First-principles data

We ran r2SCAN with HSE06 band edges on indium-site tin (SnIn) in InPS4 in I-4, No. 82 (remark: further charges may be stable) and found that its transition level above valence band (+1/-1) is 1.85 eV and its transition level below conduction band (+1/-1) is 1.64 eV.
When a neutral indium vacancy (VIn) in In3RhMgBa in Pmma, No. 51 (2f site (0.25, 0.5, 0.05), under In-rich conditions) is calculated with r²SCAN, the unrelaxed formation energy is 1.72 eV and the change of net moment is 0.0 μB.
When a dilute solid solution of rhodium in W2C in Pbcn, No. 60 is calculated with r²SCAN (remark: it replaces W; with a chemical potential of 0.0 eV for the replaced atom), the heat of solution from its element is 0.75 eV.
We ran r2SCAN+rVV10 on the (101) surface of Ag2InAlSe4 in I-4 (ending in Se over Al, Se and In, from the bulk band edges) and found that its ionization potential is 5.92 eV.
We ran HSE on a fluorine–phosphorus defect pair (FO–PSi) in zircon-type ZrSiO4 (remark: some electrons of F_O–P_Si(-4) may be the host's own; the host may rearrange around F_O(-1); some electrons of P_Si(-3) may be the host's own) and found that its binding energy (positive if they attract) (Fermi level at the host's own trapped electron's level) is 1.66 eV.
We ran r2SCAN+rVV10 with HSE06 band edges on selenium-site nitrogen (NSe) in ordered Mg0.5Cd0.5Se in P-4m2, No. 115 and found that its unpaired electrons (charge +2) is 1, its unpaired electrons (charge +1) is 0.00, its unpaired electrons (charge 0) is 1 and its unpaired electrons (charge -1) is 0.00.
When tungsten-site niobium (NbW) in WCaSr2O6 in P21/c, No. 14 is calculated with r2SCAN with HSE06 band edges, the emission width at 300 K (electron capture at charge 0) is 0.70 eV.
When a phosphorus vacancy (VP) in ZnBaPF in P4/nmm, No. 129 is calculated with HSE (remark: further charges may be stable), the transition level above valence band (+2/+1) is 0.09 eV, the transition level below conduction band (+2/+1) is 1.13 eV, the transition level above valence band (+1/0) is 1.21 eV and the transition level below conduction band (+1/0) is 0.01 eV.